| formula | symmetry | system | functional | remark | result | experiment |
|---|---|---|---|---|---|---|
| thallium cadmium chromium chloride (TlCdCrCl6) | P312, trigonal | (11-20)-oriented surface, 9.7 Å film | optB88-vdW | - | ionization energy 6.64 eV | - |
| Y8Si3Te3Se | R-3m, rhombohedral | - | r2SCAN+D3(BJ) | - | density of states within about 0.4 eV of the Fermi energy 0.354 states/eV per atom | - |
| scandium titanium platinum nitride (ScTi2PtN) | I4/mcm, tetragonal | - | r²SCAN | - | lattice parameter a 5.728 angstrom; unit-cell edge length c 8.800 angstrom; calculated density 8.046 g/cm³; average nearest-neighbor distance 2.227 angstrom; shortest interatomic distance 2.087 angstrom | - |
| gold indium antimonide (Au5In2Sb2) | P-3m1, trigonal | (11-20)-oriented surface, 8.2 Å film | r2SCAN+rVV10 | - | density of states within about 0.2 eV of the Fermi energy 0.398 states/eV per atom | - |
| NbAgIn2 | P4/mmm | Cu substituting for Ag, 1 in 8 | HSE | doubtful: it includes the strain energy of another functional's geometry | ΔE_sub -0.06 eV | - |
| Ba-Pt-Pd-Ga compound Ba2Pt3PdGa4 | C222, orthorhombic | Ga-site Sn (site 3 of 3), 1 in 12 | optB88-vdW | - | density of states within about 0.4 eV of the Fermi energy 0.544 states/eV per atom | - |
| VIr3 | P63/mmc | - | PBEsol+DMFT | - | largest paramagnetic-state d-shell local moment at long times 0.048 Bohr magnetons; maximum instantaneous local moment of a d shell 1.818 Bohr magnetons; mass enhancement factor 1.053 | - |
| Hf2CN | I41/amd, tetragonal | N-site S, 1 in 8 | GGA-PBEsol | - | ΔE_sub 2.23 eV | - |
| Nb2VSi2 | P4/mbm | (101) surface, 12.4 Å film | GGA-PBEsol | - | density of states within about 0.2 eV of the Fermi energy 0.681 states/eV per atom | - |
| lutetium scandium copper oxide (LuSc2CuO6) | P-1, triclinic | - | MACE-MPA-0+D3(BJ) (machine-learned potential) | - | E_f -2.99 eV atom⁻¹ | - |
| AlB2-type yttrium disilicide | - | - | HLE17 | - | density of states within about 0.4 eV of the Fermi energy 0.539 states/eV per atom | - |
| half-Heusler ErAuSn | F-43m, cubic | - | LDA | - | density of states within about 0.2 eV of the Fermi energy 6.110 states/eV per atom; average Fermi velocity 0.403 10⁵ m/s; spin polarization around the Fermi energy -93.86 %; largest atomic spin magnetic moment 2.511 Bohr magnetons | - |
| GeS2 | I-42d | Ru substituting for Ge, 1 in 10 | GGA-PBEsol | doubtful | calculated largest eigenvalue gap in the neighborhood of the Fermi level 0.503 eV | undoped GeS2 (amorphous): optical gap 3.07 eV |
| Ti-Ta compound TiTa8 | I4/mmm, tetragonal | (100)-oriented surface, 14.7 Å film | r²SCAN | - | average nearest-neighbor distance 2.794 angstrom; z_max − z_min of the slab's atomic positions 12.79 angstrom; shortest interatomic distance 2.722 angstrom | - |
| strontium calcium gallium germanide (Sr2CaGa2Ge2) | Immm, orthorhombic | - | optB88-vdW | - | density of states within about 0.2 eV of the Fermi energy 0.287 states/eV per atom | - |
| InAl2NAs2 | P1 | - | r²SCAN | - | density of states within about 0.4 eV of the Fermi energy 0.062 states/eV per atom | - |
| iron aluminum germanide (FeAlGe) | P4/nmm, tetragonal | (001)-oriented surface, 5.5 Å film | PET-OMat-S (machine-learned potential) | - | surface energy per unit area 1.15 J/m^2 | - |
| 3R-copper gallium oxide | - | Ga-site Mo, 25% Mo | r²SCAN | - | total spin magnetic moment of the cell 3 Bohr magnetons | - |
| Ti3SiO8 | Pm, monoclinic | Ti-site Hf (site 3 of 3), 1 in 6 | WC | doubtful: it includes the strain energy of another functional's geometry | ΔE_sub -0.88 eV | - |
| MgCd2Hg2Se5 | I-4m2 | (100) surface, 8.6 Å film | WC | - | electron affinity (EA) 4.52 eV | - |
| Ti-V-Co-Al compound TiVCoAl | F-43m, cubic | - | MACE-MPA-0+D3(BJ) (machine-learned potential) | - | E_f -0.31 eV atom⁻¹ | - |
| Cr-Pt-Cu compound CrPt9Cu2 | P4/mmm, tetragonal | neutral Pt vacancy defect (site 3 of 4), 48-atom cell | r²SCAN | - | density of states within about 0.4 eV of the Fermi energy 0.932 states/eV per atom; spin polarization around the Fermi energy 17.41 %; total spin magnetic moment of the cell 13.76 Bohr magnetons; largest atomic spin magnetic moment 3.158 Bohr magnetons | - |
| Ca-Rh-Ga-Sn compound Ca2Rh4GaSn3 | C222, orthorhombic | Sn-site Pb (4-fold site), 1 in 9 | r2SCAN+rVV10 | - | ΔE_sub 0.91 eV | - |
| TiCu2 | Cmcm | (010) surface, 9.0 Å film | HSE | - | work function Φ 4.61 eV | - |
| Mn3Fe | P63/mmc | (0001) surface, 11.7 Å film | GGA-PBEsol | - | work function Φ 5.05 eV | - |
| cesium rubidium gold antimonide (Cs3Rb2AuSb2) | R-3m, rhombohedral | - | r²SCAN | - | E_f -0.62 eV atom⁻¹ | - |
| aluminum gallium phosphide (Al2GaP3) | C2/m, monoclinic | - | r²SCAN | - | density of states within about 0.4 eV of the Fermi energy 0.357 states/eV per atom | - |
| CrB-type NdPt | - | - | r2SCAN+SOC | - | net spin moment 1.68 Bohr magnetons per atom | - |
| zirconium gold carbide (Zr2AuC) | P63/mmc, hexagonal | neutral Zr vacancy defect, 32-atom cell, from the pure elements | optB88-vdW | doubtful: it includes the strain energy of another functional's geometry | formation enthalpy 4.22 eV | - |
| tantalum molybdenum carbide (Ta3Mo3C4) | P4mm, tetragonal | neutral Mo vacancy defect (site 1 of 3), 40-atom cell, from the pure elements | optPBE-vdW | doubtful: it includes the strain energy of another functional's geometry | formation enthalpy 2.60 eV | - |
| Co-Pt compound Co2Pt | C2/m, monoclinic | (100)-oriented surface, 3.9 Å film | PET-OMat-S (machine-learned potential) | - | surface energy per unit area 2.19 J/m^2 | - |
| La-Rh-In-Sn compound La3RhIn3Sn2 | P-62m, hexagonal | (10-10)-oriented surface, 13.3 Å film | r²SCAN | - | surface energy per unit area 0.79 J/m^2 | - |